Calculated properties

Within PBE+D3(BJ), monoclinic PtS4Sn (P2/m) (-0.75% biaxial strain parallel to (001)) is found to have an E_strained − E_unstrained of 0.850 meV/atom and a mean in-plane stress (negative in compression) of -0.830 GPa.

Within RPBE, orthorhombic BaHf2O6Pb (Pmm2) is found to have a conduction-band effective mass of 0.92 m_e.